Simulation summary

MgBe4S2Se3 (Imm2)
functional: DFT (PBEsol)
Debye temperature from elastic constants: 424.9 K

GeAs4STe6 (P-3m1)
functional: rVV10
Debye temperature from elastic constants: 227.8 K

Al5PAsSb3 (Imm2)
functional: PET-OMAD-S (machine-learned potential)
Debye temperature from elastic constants: 314.9 K

LiZn2GaS4 (I-42m)
functional: HSE06 hybrid DFT
Debye temperature from elastic constants: 357.2 K

NaICl2 (C2/c)
functional: DFT (PBEsol)
Debye temperature from elastic constants: 146.5 K

HfNbNiSi3 (Amm2)
functional: HSE06 hybrid DFT
Debye temperature from elastic constants: 427.6 K

NbRu4Al3 (Pmmm)
functional: DFT (PBEsol)
Debye temperature from elastic constants: 495.3 K

VPd (P4/mmm)
functional: DFT (PBEsol)
Debye temperature from elastic constants: 460.8 K

CdScAsSe (R3m)
functional: DFT (PBEsol)
Debye temperature from elastic constants: 162.1 K

Al2B4N3P3 (C222)
functional: DFT (PBEsol)
Debye temperature from elastic constants: 913.2 K

TaNi (P4/mmm)
functional: DFT (PBEsol)
Debye temperature from elastic constants: 285.7 K

MgHfRuCu (F-43m)
functional: DFT (PBEsol)
Debye temperature from elastic constants: 281.7 K

PtRh4Au4 (I4/mmm)
functional: PET-OMat-S (machine-learned potential)
Debye temperature from elastic constants: 238.7 K

Sr2PtCu (R3m)
functional: DFT (PBEsol)
Debye temperature from elastic constants: 148.5 K

Al3PAs2 (Pmm2)
functional: PET-OMat-S+D3(BJ) (machine-learned potential)
Debye temperature from elastic constants: 418.5 K

ordered Cs0.5Rb1.5Te (P-4m2)
functional: DFT (PBEsol)
Debye temperature from elastic constants: 109.4 K